First-principles data

Formula, Space group, Method, Result
Ba2ZnF6, I4/mmm, r2SCAN, atomic volume 15.1 Å³/atom
Ba2MgMoO6, Fm-3m, r2SCAN, incompressibility 134 GPa